Q: What does BEEF-vdW give for CaCoS2O8 [C2/m] (-1% uniaxial strain along [100])?
A: The magnetic moment is 0.25 μB per atom.

Task: estimate the r²SCAN result for ScZrP2 [R-3m] (+2.4% uniaxial strain along [0001]).
Answer: calculated band gap 0.00 eV

Q: What does r²SCAN give for Ti8Fe6IrRh [#139] (remark: doubtful)?
A: The bulk modulus is 124 GPa.

Task: estimate the r²SCAN result for WCoNi2Si5 [#44].
Answer: formation energy -0.24 eV per atom

Q: What does r2SCAN+rVV10 give for Sn2SeTe [#8] (+1% strain applied along the [100] axis)?
A: The calculated band gap is 0.41 eV.

Task: estimate the r²SCAN result for LaAuSnS3 [#63].
Answer: hole mass (harmonic mean over directions) 0.570 m_e

Q: What does rev-vdW-DF2 give for NICl6 [P-421m] (remark: doubtful)?
A: The hole mass (harmonic mean over directions) is 3.250 m_e.

Task: estimate the PBEsol result for V6MoFe [#65].
Answer: density of states within about 0.2 eV of the Fermi level 1.065 states/eV per atom and energy relative to the P4/mmm structure -2.23 meV/atom

Q: What does WC give for Pt4Zr4CN [#12]?
A: The density of states within about 0.2 eV of the Fermi level is 0.911 states/eV per atom.

Task: estimate the vdW-DF-C09 result for KAu2P [#122] (+0.75% (001) biaxial strain).
Answer: electron effective mass 0.17 electron masses

Task: estimate the WC result for Ir2ZnAl [P42/mmc] (remark: doubtful: it includes the strain energy of another functional's geometry).
Answer: energy relative to the Fm-3m order 4.577 meV/atom

Task: estimate the OFR2 result for AgAu2CuIn2 [#156].
Answer: density of states within about 0.2 eV of the Fermi level 0.256 states/eV per atom

Task: estimate the HSEsol result for K2TiBr6 [#87].
Answer: calculated band gap 2.75 eV

Q: What does rev-vdW-DF2 give for C2H7N3O2 [P-1] (remark: doubtful)?
A: The hole mass (harmonic mean over directions) is 3.650 m_e.

Q: What does MACE-MPA-0 (machine-learned potential) give for Nb3Ni4 [#139]?
A: The elastic constant C44 is 81.69 GPa and the Poisson's ratio (Hill average) is 0.341.

Task: estimate the r2SCAN+D3(BJ)-ATM result for Si2H8NO2P [#14] (remark: doubtful).
Answer: hole mass (harmonic mean over directions) 4.366 m_e